| formula | system | method | remark | O 1s binding energy shift in the initial-state approximation, relative to the O mean in the pristine film [eV] | O 1s binding energy shift in the initial-state approximation, relative to the same atom without the defect [eV] |
|---|---|---|---|---|---|
| amorphous InGaZnO4 (cooled at 270 K/ps) | O atom (bonded to 2 In, 1 Ga and 1 Zn; 1.67 Å from the defect) at interstitial H (charge +1; as a hydroxyl; nearest metals Ga at 2.5 Å, Ga at 2.6 Å, Ga at 2.7 Å, In at 2.8 Å and Zn at 2.8 Å) | r2SCAN meta-GGA | not checked against measurements; a learned potential made the glass; without the cell's charged background, about 0.2 eV higher per unit of positive charge; with the core hole its sign may differ | -0.09 | 0.16 |